Calculated properties

According to HSE06, the complex formed by a Mg-on-Hf substitution and a missing O atom (MgHf–VO) in HfO$_2$ (space group Pca2$_1$) (charge -1, spin 1/2, on the O site with 3 Hf at a mean 2.10 Å, about C1 symmetry, nucleus: Hf with 7 O at 2.04 to 2.27 Å, 3.52 Å from the atom with the most spin) (remark: hardly checked against measurements for such a metal; the electron may be partly the host's own; the orbital term is left out, and may be large; the isotropic part lacks core polarization) has a Hf-177 isotropic HFCC of 22.1 MHz and a ¹⁷⁷Hf anisotropic hyperfine parameter b (A∥ = a + 2b) of 0.58 MHz.